{"formula": "Ta2VC3", "sg": "Immm", "case": "(001) surface, 9.2 Å film", "xc": "PBEsol", "avg. NN distance r_NN [angstrom]": 2.108, "height difference between the highest and lowest nuclei in the film [angstrom]": 7.630, "shortest interatomic distance d_min [angstrom]": 2.061}
{"formula": "NiPtW", "sg": "Imm2", "case": "(1 0 0) surface plane, film thickness 5.4 Å", "xc": "PBEsol", "avg. NN distance r_NN [angstrom]": 2.495, "height difference between the highest and lowest nuclei in the film [angstrom]": 3.978, "shortest interatomic distance d_min [angstrom]": 2.472}